DFT-PBE gives tetragonal InGaN2 (P4/mmm, #123) (on the lattice of InScN2) a bulk modulus of 129 GPa.
MS2 predicts that a two-dimensional (2D) nanosheet of FeI2 has a work function of 5.18 eV.
DFT-r2SCAN predicts that B2 MnPd (remark: not the ground state) has a density of states within about 0.2 eV of the Fermi level of 0.508 states/eV per atom, a spin polarisation near the Fermi level of -46.08 % and a largest spin moment on one atom of 4.142 μB. When MnPd (P4/mmm) is measured, the ordered moment is 4.4 μB (for Mn, neutron diffraction).
PET-MAD-S 1.6+D3(BJ) (machine-learned potential) gives Ga4AlAsPSb3 (Cm) a shear modulus (Hill average) of 35.81 GPa, a Young's modulus (Hill average) of 89.57 GPa, a Poisson's ratio (Hill average) of 0.251, a Vickers hardness (empirical estimate) of 5.408 GPa, a longitudinal speed of sound in a polycrystal of 4.598 km/s and a transverse speed of sound in a polycrystal of 2.653 km/s.
revPBE predicts that rhombohedral Co4GeSi3 (R3, #146) (at 16 GPa) has a calculated band gap of 0.00 eV.
DFT-PBEsol gives monoclinic MgCd4Zn3O8 (Pm, #6) (+1.2% uniaxial strain along [001]) (remark: doubtful: the gap is so narrow that the bands may be inverted) a hole mass (harmonic mean over directions) of 0.188 m_e.
DFT (LDA) predicts that a two-dimensional (2D) nanosheet of ZrS2 has a calculated band gap of 0.97 eV.
MACE-MPA-0 (machine-learned potential) predicts that hexagonal Ba6AgIn (P-6m2, #187) has a lowest optical phonon at the zone centre (negative if imaginary) of -37.04 cm⁻¹.